DFT results

Compound; Case; Theory; Remark; Defect level (-2/-3) above EV of 4H-SiC [eV]
a Si vacancy near the interface of SiO2 on 4H-SiC(1-100); 1.1 Å into the 4H-SiC from interface 2, at a site bonded to 3 C + 1 O; TASK; "one site in one model; includes a wider rearrangement of the stack; its rebonding leaves an atom further out short of a bond; not converged with the cell's size; a broken-symmetry spin state; the same calculation in HSE06 missed its lab check"; 2.48